DFT results

gas-phase conversion of ScBr3 to Sc(HCOO)Br2 via protonolysis by HCOOH with release of HBr by ωB97M-V//ωB97X-D3(BJ) (remark: this method missed its lab check on transition metals' reaction enthalpies) => Δ_rH(298 K) -58.8 kJ mol⁻¹, ΔG_rxn (100 °C, 1 bar) -50.7 kJ mol⁻¹, ΔG_rxn (200 °C, 1 bar) -48.8 kJ mol⁻¹, ΔG_rxn (300 °C, 1 bar) -47.0 kJ mol⁻¹, ΔG_rxn (400 °C, 1 bar) -45.4 kJ mol⁻¹
BF3 on a β-Si3N4(0001) substrate with NH2 and NH areal densities of 6.0 and 6.0 nm⁻², respectively, intact molecule, surface coverage 0.67 nm^-2 by rev-vdW-DF2//r2SCAN+rVV10 (remark: not checked against measurements) => adsorption energy, defined as E(adsorbate/surface) − E(surface) − E(free adsorbate) -1.34 eV
4H-SiC [P63mc], Be on Si's site next to interstitial O, 4H polytype, charge -2, Cs symmetry, local vibrational mode: the 2nd highest of 5, mostly of atoms other than the defect's O and Be by HSE06 at r2SCAN's lattice => ν_harm 1020 cm^-1
C2 adsorbed on Ir(111) by optB88-vdW//rev-vdW-DF2 (remark: the same calculation in rev-vdW-DF2 missed its lab check) => formation energy relative to CH4(g) and H2(g) 3.84 eV
brookite TiO2(100) (Pbca, free-standing slab, 6 cation layers), HF adsorbed on both surfaces at 3 per 28 Å² each, indexed to lattice parameters 9.2, 5.4 and 5.1 Å by r2SCAN+rVV10 (remark: not checked against measurements; these methods wrongly put other TiO2 phases below rutile) => ΔE vs. bulk rutile (P42/mnm) + free HF at 0 K -337.2 meV per cation, parent-crystal energy referenced to the bulk P42/mnm rutile phase -15.8 meV per cation
second intermediate in the aqueous cleavage of the Si-Si bond of SiF-Si across the dimer of a nine-atom cage cut from Si(100) and capped with H (a cluster model of silicon) by HF2⁻, 3 further explicit waters, etchant at 1 mol/L, associative path; at this point: with the bond broken and a new group on the center by B3LYP-D4/C-PCM => Si–Si distance to the leaving group 4.745 Å
product complex of the gas-phase reaction Zr(N(CH3)2)4 + SiH3NHSiH3 → Zr(N(SiH3)2)(N(CH3)2)3 + HN(CH3)2, singlet; second reactant: a molecular model of an imide bridge; surface modeled: silicon nitride by ωB97X-D3(BJ) => S − S(separated reactants) at 298 K and 1 bar -215.1 J/(mol K), internuclear distance R(Zr–Si) of the additional bond between the two reactant fragments 3.13 Å, Mayer bond order of the extra zirconium–silicon bond connecting the two reactant fragments 0.13, sum of Hirshfeld charges on the atoms of the first reactant 0.23 e
amorphous multicomponent oxide with In, Ga and Zn cations in a mole ratio of 1:1:2, O atom (bonded to 2 In, 1 Ga and 1 Zn; 3.02 Å from the defect) at an O vacancy holding one H (charge +1; as H on metal; the missing O was bonded to 1 In, 1 Ga and 2 Zn; nearest metals In at 2.0 Å, Zn at 2.3 Å, Zn at 2.4 Å, Ga at 2.7 Å and Zn at 3.5 Å) by r2SCAN meta-GGA (remark: not checked against measurements; a learned potential made the glass; includes a lasting rearrangement of the glass; without the cell's charged background, about 0.2 eV higher per unit of positive charge; with the core hole its sign may differ) => ΔE_B(O 1s, initial state) with respect to the pristine-film O average 0.34 eV, initial-state ΔBE(O 1s) vs. the same atom without the defect 0.06 eV
Cl in place of one Al atom 5.4 Å below the Al-terminated Al3Ti(110) surface by r2SCAN+rVV10 on rescaled rev-vdW-DF2 geometries (remark: the same calculation in rev-vdW-DF2 missed its lab check on pure metals) => reaction energy for substituting Cl for Al, consuming HCl(g) and yielding ½ H2(g) and Al(s) 2.52 eV
one Cl atom replacing one O atom in amorphous In-Ga-Zn oxide (In:Ga:Zn atomic ratio 4:2:3), O site, d(In–O) = 2.07, 2.10, 2.17 Å in the defect-free cell by HISS (remark: a learned potential made the glass; not checked against measurements; one site in one model; the ion has left its site, so it's more like an interstitial near a neutral vacancy) => E_c − ε(+/−) -0.49 eV
Si (silicon), substitutional tantalum dopant, neutral charge state, 1 unpaired electron, defect concentration 1 × 10²⁰ cm⁻³ by r2SCAN + T-matrix and Boltzmann transport (remark: this method missed its lab check; leaves out scattering by the defect's spin or reorientation; rough, as its electronic state depends on the k-points; sensitive to a small gap between the defect's levels) => k_L (T = 300 K, boundary scattering length 20 nm) 12.3 W/m-K, k_L (T = 300 K, boundary scattering length 100 nm) 21.6 W/m-K, k_L (T = 300 K, boundary scattering length 1000 nm) 29.4 W/m-K
wurtzite GaN with a pair of Sc atoms on Ga sites at the 180° domain wall on (10-10), IDB* (zigzag) domain wall, total defect charge q = 0, defect at x, y, z = (0.333, 0.667, 0) and (-0.333, 0.333, -0.5) in the non-polar parent phase cell, one per 99 Å² of wall area, no bowing or kinks during wall motion by HSE06 on r2SCAN+rVV10 geometries (remark: not checked against measurements) => highest overall energy barrier for domain-wall motion past the defect in the easier direction 3.644 eV, E_a for domain-wall motion past the defect (overall, hard direction) 3.670 eV, DW migration barrier, defect-free, same wall area 3.425 eV
CH3NH* dissociation into CH3* and NH* on Mo(110) by RPBE//rev-vdW-DF2 => activation barrier relative to the adsorbed reactant 1.34 eV
gaseous NbF5(PH3), name: pentafluoro(phosphine)niobium by ωB97X-D3(BJ) => largest fluorine–niobium–phosphorus bond angle 179 degrees
bulk solid NiO [Fm-3m], etch reaction NiO(s) + 2 Hhfac(g) → Ni(hfac)2(g) + H2O(g) by r2SCAN+rVV10 (remark: a structure isn't fully relaxed; another spin state is close in energy) => overall reaction energy per atom removed 0.18 eV
Ta30Si45N25 in the amorphous state, generated by melt quenching by r2SCAN on PBEsol geometries (remark: a learned potential made the glass) => DOS at E_F 0.31 states/(eV atom)
HfSiO4 (hafnium orthosilicate) [I4_1/amd, no. 141], nitrogen substituting for oxygen neighboring an oxygen monovacancy, charge +2, spin 1/2, about Cs symmetry, nucleus: O with 1 Si at 1.63 Å and 2 Hf at 2.12 to 2.30 Å, 2.71 Å from the atom with the most spin, mean of 2 alike by HSE06 hybrid DFT (remark: the sign means little, as η is near 1) => ¹⁷O quadrupolar coupling constant C_Q -2.79 MHz, asymmetry parameter η 0.90
Ru(0001) with adsorbed Ru(CH2CHCHCH2)(CO)3 by rev-vdW-DF2 (remark: this method missed its lab check on binding energies) => harmonic ΔG_ads at 200 °C, 10 Pa -2.80 eV, harmonic ΔG_ads at 300 °C, 10 Pa -2.49 eV, harmonic ΔG_ads at 400 °C, 10 Pa -2.17 eV
normal Zn-O bond near the amorphous SiO2/amorphous InGaZnO4 interface (model 2), 0.1 Å into the amorphous SiO2 from interface 1, total charge 0, reaction: Zn-O + H2O → Zn-OH + H-O by HSE06 hybrid DFT (remark: one path at one site in one model; not checked against measurements) => forward barrier height 0.04 eV, E_a,rev 0.66 eV, total-energy change from initial to final state -0.63 eV
Rh(CH3C(CH2)CH3)(CO)2* on Al–Rh-terminated RhAl(110) by RPBE//rev-vdW-DF2 (remark: the same calculation in rev-vdW-DF2 missed its lab check) => formation energy referenced to solid Rh and gas-phase CH4, H2O and H2 6.43 eV
Al at the coincidence interface of Rh(111) with Al-terminated α-Al2O3(0001), substitution at the most open Rh site, coverage one solute per 0.75 nm², 3 and 1 surface cells matched, relative rotation 30°, Al2O3 strained -2.2% and -2.2% by r2SCAN meta-GGA (remark: not checked against measurements; an idealized interface, with no sites tried inside the Al2O3; the cell's two interfaces act on each other across the thin layer; the host has moments that may be an artifact) => impurity segregation energy with respect to the substitutional position in bulk Rh (negative = attractive) -0.28 eV
boron-doped wurtzite GaN (4.17% of cation sites), (0001) film, in-plane biaxial strain -1%, a single quasi-random Ga46B2N48 configuration by r2SCAN+rVV10 => density 6.210 g/cm³, ω_eff,⊥ of the polar phonons (⊥ c) 578 cm^-1, effective polar phonon frequency along c 550 cm^-1
methyl-terminated amorphous SiO2 with residual OH (2.8 Si-CH3 and 1.4 OH per nm²), a model of SiOCH, RuO4 adsorbed on a full inhibitor layer of octylphosphonic acid (bound by OctPO3H2 + OH* → PC8H18O3* + H2O; 0.7 per nm²), 1.45 nm² periodic slab model by transition-state theory on optB88-vdW//r2SCAN+rVV10 (remark: not checked against measurements; one patch of a glass that a learned potential made; the slab may have a lower form; with estimated vibrations) => Arrhenius E_a for molecular desorption at 250 °C 0.37 eV, 150 °C rate constant for desorption as the intact molecule, as log10(k/s⁻¹) 10.9, 250 °C rate constant for desorption as the intact molecule, as log10(k/s⁻¹) 11.8, 350 °C rate constant for desorption as the intact molecule, as log10(k/s⁻¹) 12.4
A15 V3Ir, r2SCAN-optimized geometry by r2SCAN meta-GGA => Fermi velocity averaged over the Fermi surface 4.46 ×10⁵ m/s